| crystal | system | theory | result |
|---|---|---|---|
| isolated neutral Si–Rh atom pair | best candidate found for the electronic ground state | scalar-relativistic r²SCAN | energy of the highest occupied orbital at an internuclear distance of 0.5 Å -5.70 eV; energy of the highest occupied orbital at an internuclear distance of 0.6 Å -5.04 eV; energy of the highest occupied orbital at an internuclear distance of 0.7 Å -4.98 eV; energy of the highest occupied orbital at an internuclear distance of 0.8 Å -5.38 eV; energy of the highest occupied orbital at an internuclear distance of 0.9 Å -4.68 eV; energy of the highest occupied orbital at an internuclear distance of 1 Å -3.48 eV |
| isolated neutral In–La atom pair | best candidate found for the electronic ground state | scalar-relativistic r²SCAN | energy of the highest occupied orbital at an internuclear distance of 0.8 Å -3.85 eV; energy of the highest occupied orbital at an internuclear distance of 0.9 Å -3.05 eV; energy of the highest occupied orbital at an internuclear distance of 1 Å -3.17 eV; energy of the highest occupied orbital at an internuclear distance of 1.1 Å -3.49 eV; energy of the highest occupied orbital at an internuclear distance of 1.2 Å -3.64 eV; energy of the highest occupied orbital at an internuclear distance of 1.3 Å -3.70 eV |
| an isolated pair of neutral Be and B atoms | lowest electronic state found | scalar-relativistic r²SCAN | energy of the highest occupied orbital at an internuclear distance of 0.6 Å -8.11 eV; energy of the highest occupied orbital at an internuclear distance of 0.7 Å -7.46 eV; energy of the highest occupied orbital at an internuclear distance of 0.8 Å -6.64 eV; energy of the highest occupied orbital at an internuclear distance of 0.9 Å -5.82 eV; energy of the highest occupied orbital at an internuclear distance of 1 Å -5.18 eV; energy of the highest occupied orbital at an internuclear distance of 1.1 Å -5.24 eV |
| isolated neutral Sc–Ta atom pair | best candidate found for the electronic ground state | scalar-relativistic r²SCAN | energy of the highest occupied orbital at an internuclear distance of 2.2 Å -3.20 eV |
| isolated neutral I–W atom pair | best candidate found for the electronic ground state | scalar-relativistic r²SCAN | energy of the highest occupied orbital at an internuclear distance of 0.4 Å -5.24 eV; energy of the highest occupied orbital at an internuclear distance of 0.45 Å -4.97 eV; energy of the highest occupied orbital at an internuclear distance of 0.5 Å -5.82 eV; energy of the highest occupied orbital at an internuclear distance of 0.6 Å -4.17 eV; energy of the highest occupied orbital at an internuclear distance of 0.7 Å -2.47 eV; energy of the highest occupied orbital at an internuclear distance of 0.8 Å -2.98 eV |
| isolated neutral P–La atom pair | best candidate found for the electronic ground state | scalar-relativistic r²SCAN | energy of the highest occupied orbital at an internuclear distance of 1.2 Å -2.14 eV; energy of the highest occupied orbital at an internuclear distance of 1.3 Å -2.78 eV; energy of the highest occupied orbital at an internuclear distance of 1.4 Å -2.66 eV; energy of the highest occupied orbital at an internuclear distance of 1.5 Å -2.86 eV; energy of the highest occupied orbital at an internuclear distance of 1.6 Å -2.81 eV; energy of the highest occupied orbital at an internuclear distance of 1.8 Å -2.82 eV |
| isolated neutral Mn–Pd atom pair | best candidate found for the electronic ground state | scalar-relativistic r²SCAN | energy of the highest occupied orbital at an internuclear distance of 0.25 Å -1.78 eV; energy of the highest occupied orbital at an internuclear distance of 0.3 Å -2.97 eV; energy of the highest occupied orbital at an internuclear distance of 0.35 Å -4.21 eV; energy of the highest occupied orbital at an internuclear distance of 0.4 Å -5.01 eV; energy of the highest occupied orbital at an internuclear distance of 0.45 Å -4.94 eV; energy of the highest occupied orbital at an internuclear distance of 0.5 Å -4.58 eV |
| an isolated pair of neutral B and Ca atoms | lowest electronic state found | scalar-relativistic r²SCAN | energy of the highest occupied orbital at an internuclear distance of 1.4 Å -3.17 eV; energy of the highest occupied orbital at an internuclear distance of 1.5 Å -2.84 eV; energy of the highest occupied orbital at an internuclear distance of 1.6 Å -2.57 eV; energy of the highest occupied orbital at an internuclear distance of 1.8 Å -3.32 eV; energy of the highest occupied orbital at an internuclear distance of 2 Å -3.60 eV; energy of the highest occupied orbital at an internuclear distance of 2.2 Å -3.71 eV |
| an isolated pair of neutral Nb and Bi atoms | lowest electronic state found | scalar-relativistic r²SCAN | energy of the highest occupied orbital at an internuclear distance of 0.4 Å -3.18 eV; energy of the highest occupied orbital at an internuclear distance of 0.45 Å -3.51 eV; energy of the highest occupied orbital at an internuclear distance of 0.5 Å -3.93 eV; energy of the highest occupied orbital at an internuclear distance of 0.6 Å -4.91 eV; energy of the highest occupied orbital at an internuclear distance of 0.7 Å -4.75 eV; energy of the highest occupied orbital at an internuclear distance of 0.8 Å -4.50 eV |
| isolated neutral Hf–Bi atom pair | best candidate found for the electronic ground state | scalar-relativistic r²SCAN | energy of the highest occupied orbital at an internuclear distance of 0.45 Å -2.08 eV; energy of the highest occupied orbital at an internuclear distance of 0.5 Å -3.51 eV; energy of the highest occupied orbital at an internuclear distance of 0.6 Å -4.50 eV; energy of the highest occupied orbital at an internuclear distance of 0.7 Å -5.11 eV; energy of the highest occupied orbital at an internuclear distance of 0.8 Å -4.87 eV; energy of the highest occupied orbital at an internuclear distance of 0.9 Å -4.51 eV |
| isolated neutral Fe–Cu atom pair | best candidate found for the electronic ground state | scalar-relativistic r²SCAN | energy of the highest occupied orbital at an internuclear distance of 2 Å -4.26 eV |
| isolated neutral Sc–Bi atom pair | best candidate found for the electronic ground state | scalar-relativistic r²SCAN | energy of the highest occupied orbital at an internuclear distance of 0.7 Å -3.35 eV; energy of the highest occupied orbital at an internuclear distance of 0.8 Å -3.55 eV; energy of the highest occupied orbital at an internuclear distance of 0.9 Å -4.59 eV; energy of the highest occupied orbital at an internuclear distance of 1 Å -4.63 eV; energy of the highest occupied orbital at an internuclear distance of 1.1 Å -4.51 eV; energy of the highest occupied orbital at an internuclear distance of 1.2 Å -3.63 eV |